Computed values

Task: estimate the OFR2 result for GaNiW6 [No. 200] (+3.6% (110) biaxial strain, out-of-plane dimension fixed).
Answer: average DOS within approximately ±0.2 eV of the Fermi level 0.635 states/eV per atom

Q: What does PBEsol+SOC give for Co3Ga [No. 221] (-2% (001) biaxial strain)?
A: The net magnetization is 0.97 μ_B/atom.

Q: What does DFT-PBEsol give for magnesium cobaltite [No. 227]?
A: The volume is 9.5 Å³ per atom.

Task: estimate the hybrid DFT (HSE06) result for As2Ga2InP [No. 156] (-1.5% (0001) biaxial strain).
Answer: volume 23.2 Å³ per atom

Q: What does DFT (r2SCAN) give for AsPaTe [No. 129]?
A: The average DOS within approximately ±0.2 eV of the Fermi level is 0.748 states/eV per atom.

Task: estimate the mBEEF result for AlBiSe [Pnma] (remark: doubtful: it includes the strain energy of another functional's geometry).
Answer: formation energy -0.49 eV per atom

Task: estimate the DFT-PBEsol result for O8Ru2TaV [No. 44].
Answer: calculated band gap 0.00 eV

Task: estimate the LDA (VWN) result for Co2W [No. 227] (FM spin arrangement).
Answer: average DOS within approximately ±0.2 eV of the Fermi level 1.651 states/eV per atom and largest local magnetic moment (spin contribution) 0.000 Bohr magnetons

Q: What does r2SCAN+D3(BJ) give for ZrTiMo2S8 [P-6m2]?
A: The average DOS within approximately ±0.4 eV of the Fermi level is 0.278 states/eV per atom.

Q: What does hybrid DFT (HSE06) give for CoMo5Ti2 [No. 47]?
A: The average DOS within approximately ±0.2 eV of the Fermi level is 0.547 states/eV per atom, the DOS spin polarization near E_F is 19.90 % and the largest local magnetic moment (spin contribution) is 1.797 Bohr magnetons.

Task: estimate the DFT (r2SCAN) result for RuNi3Al4 [P4/mmm].
Answer: formation energy -0.72 eV per atom

Q: What does DFT (r2SCAN) give for Li7O6V [No. 146]?
A: The m_h* (harmonic average over directions) is 1.111 m0.

Task: estimate the DFT-PBEsol result for KLiSe [P4/nmm].
Answer: average electron effective mass 0.27 m0

Q: What does SevenNet-l3i5 (machine-learned potential) give for Cu2In3Y3 [No. 189]?
A: The compression modulus is 65 GPa.

Q: What does B1WC give for BaSr2Te4Zn [No. 10]?
A: The calculated band gap is 1.25 eV.

Task: estimate the DFT (r2SCAN) result for Cr5PtPdNi3 [Amm2] (remark: doubtful).
Answer: net magnetization 0.34 μ_B/atom